Calculated properties

orthorhombic Cs2Mn3Te4 in Ibam, no. 72
functional: r²SCAN+rVV10 and HSE06
strongest infrared line: 180 cm-1
strongest infrared line's intensity: 277 km/mol
total infrared intensity: 766 km/mol
highest polar longitudinal frequency: 219 cm-1

trigonal SrCoAsO6 in P312, no. 149
functional: r²SCAN+U and HSE06
strongest infrared line: 423 cm-1
strongest infrared line's intensity: 2101 km/mol
total infrared intensity: 7080 km/mol
highest polar longitudinal frequency: 723 cm-1